Calculated properties

crystal  symmetry  system  functional  theoretical electronic band gap [eV]
(010)-oriented AlBN2 surface  Cm, no. 8  4.1 Å film  HSE06@PBE  2.59